At the DFT (PBEsol) level, WC-type CrC shows a volume of 8.0 Å³ per atom.

At the SevenNet-0 (machine-learned potential) level, monoclinic PdCoGeSi [Pm, no. 6] shows a volume of 13.9 Å³ per atom.

According to DFT (PBE), InGaAl2O6 [Cm] (+0.5% biaxial strain in the (001) plane) has a volume of 11.2 Å³ per atom.

At the DFT (PBEsol) level, Mo₂GaC MAX phase [P6₃/mmc, no. 194] (biaxially strained by -3.6% in the (11-20) plane) shows a volume of 12.6 Å³ per atom.